First-principles data

formula & space group & case & method & remark & result \\
\hline
a-InGaZnO$_{4}$ (low density, 4.75 g/cc) & - & O atom (neighbours Zn at 1.94 Å (which has 4 O), In at 2.04 Å (5 O), In at 2.20 Å (3 O); 3.68 Å from the defect) at an O vacancy holding one H (charge -1; as H on metal; the missing O was bonded to 2 In and 1 Ga; nearest metals Ga at 1.7 Å, In at 1.9 Å, Ga at 3.3 Å, Zn at 3.6 Å and In at 3.7 Å) & LAK on r2SCAN geometries & such values missed their lab check; a learned potential made the glass; it may ionize in a larger cell; metals trap two of the electrons, and in HSE06 such forms are almost never as stable as charge +1; the sign means little, as η is near 1 & ¹⁷O quadrupole coupling constant (C_Q) -5.22 MHz; η$_{Q}$ 0.99 \\
amorphous SiO$_{2}$ with 4.1 OH/nm² & - & band of the Hf-N stretch of N bonded to two C and Hf (mixed with the skeletal bend at N bonded to two C and Hf; one mode per cell) at the reacting site after the step O-H* + O-Hf(C5H5)(NMe2)2* → (O)2Hf(C5H5)(NMe2)* + HNMe2 (earlier: HfCp(NMe2)3 binds at O-H and loses NMe2 as HNMe2), 1.5 nm² supercell & r2SCAN+rVV10 & not checked against measurements; one small patch, and a learned potential made the glass; the product may have lower forms; less sure, as it couples to atoms that were held & surface-normal component of the infrared intensity per cell 1.6 km/mol \\
pyridine adsorbed on Ir(111), with a quarter layer of O in fcc hollows (2×2) & - & coverage 0.98 per nm², intact & vdW-DF2 & at best metastable, as a reacted form is lower in r2SCAN+rVV10 & closest bonding distance of adsorbate N to surface Ir 2.25 angstrom \\
compressively strained SiO$_{2}$/Si(001) (1.5% biaxial) & - & Si atom (bonded to 1 H at 1.70 Å and 4 Si at 2.32 to 2.46 Å; bonded to the added H; 7.9 Å into the Si from the interface) at interstitial H (charge -1; 9.0 Å into the Si from the interface) in a stack & HSE06 ΔSCF & atoms' shifts narrowly missed their lab check; one small model of the interface; the frozen core made Si's shifts 12% too large in test molecules & Si 2p core-level shift (CLS) referenced to the same atom in the defect-free cell -0.43 eV \\
HfSi & Pnma & - & r²SCAN & not checked against measurements & Schottky defect formation energy per formula unit, non-interacting defects 4.52 eV; formation energy of a well-separated antisite pair 8.69 eV; Hf Frenkel defect formation energy per pair, non-interacting limit 11.70 eV; Si Frenkel defect formation energy per pair, non-interacting limit 7.12 eV \\
NiH & Fm-3m & r2SCAN structure & LAK & - & ballistic-limit conductance per cross-sectional area, current crossing the (001) plane 1.10 ×10¹⁵ S/m²; ballistic-limit conductance per cross-sectional area, current crossing the (110) plane 1.08 ×10¹⁵ S/m²; ballistic-limit conductance per cross-sectional area, current crossing the (111) plane 1.03 ×10¹⁵ S/m² \\
Pca21-phase HfO$_{2}$ doped with 6.25% Al and 3.12% Si (cation-site basis) and containing 1.56% compensating O vacancies (O-site basis) & - & zero external stress, single Hf$_{29}$Al$_{2}$SiO$_{63}$ SQS cell, concerted ferroelectric switching via tetragonal geometry & r2SCAN+rVV10 & this method missed its lab check; the tetragonal structure is distorted; real films switch at far lower fields & intrinsic coercive field for forward switching, from the steepest slope of the energy path 15.8 MV/cm; intrinsic switching field from the maximum slope of the energy path, backward 6.7 MV/cm \\
C & Fd-3m & Ag migration by the interstitial mechanism, path: the lowest for long-range travel, charge +1 & HSE & the same calculation in r2SCAN missed its lab check & lowest principal value of the elastic dipole difference, saddle point minus orientation-averaged ground state (positive = expansive) -28.4 eV; ΔP$_{2}$ (ΔP$_{1}$ ≤ ΔP$_{2}$ ≤ ΔP$_{3}$), principal values of the saddle-point elastic dipole minus the orientation-averaged ground-state dipole, positive = expansive -12.6 eV; max. principal value of the migration dipole tensor, transition state minus orientational average of the ground state (> 0 for expansion) 36.7 eV \\
CH$_{4}$ adsorbed on bare bixbyite-structured Y$_{2}$O$_{3}$(111) & - & associative (non-dissociative) adsorption at 0.52 nm⁻² & r2SCAN+rVV10 & - & net charge of the adsorbed species by Bader partitioning -0.02 e; adsorption-induced vacuum level shift -0.10 eV \\
the reaction W(OH)F4* → WF4* + OH* on Si-terminated tetragonal WSi2(112) & - & - & optB88-vdW//rev-vdW-DF2 & the same calculation in rev-vdW-DF2 missed its lab check & activation barrier relative to the adsorbed reactant 0.23 eV \\
amorphous Al$_{2}$O$_{3}$ with 7.2 OH/nm² & - & reaction O-H* + MoO2Cl2 → O-MoO2Cl* + HCl at a full inhibitor layer of butyltrihydroxysilane (bound by Si(nBu)(OH)3 + OH* → SiC4H11O3* + H2O; 3.6 per nm²), less one molecule per cell,, A = 1.11 nm², P = 10 Pa & transition-state theory on r2SCAN+rVV10 & not checked against measurements; an unconfirmed saddle; one patch of a glass that a learned potential made; the separated products may be too high; the slab has a lower form; with estimated vibrations & log₁₀ of the net reaction rate per surface site (s⁻¹) at 250 °C, side reactions ignored 4.2; log₁₀ of the net reaction rate per surface site (s⁻¹) at 400 °C, side reactions ignored 4.1; log₁₀ of the net reaction rate per surface site (s⁻¹) at 550 °C, side reactions ignored 3.9 \\
pristine Cu(111) & - & reaction C6H4N3* + H2 → benzotriazole + H* at a full inhibitor layer of benzotriazole (bound by benzotriazole → C6H4N3* + ½ H2; 4.7 per nm²), A = 1.48 nm², P = 10 Pa & transition-state theory on r2SCAN+rVV10 & this method missed its lab check on layers' densities and losses; other bonds change too & log₁₀ of the net reaction rate per surface site (s⁻¹) at 150 °C, side reactions ignored -4.5; log₁₀ of the net reaction rate per surface site (s⁻¹) at 250 °C, side reactions ignored -2.7; log₁₀ of the net reaction rate per surface site (s⁻¹) at 350 °C, side reactions ignored -1.8; log₁₀ of the net reaction rate per surface site (s⁻¹) at 450 °C, side reactions ignored -1.2 \\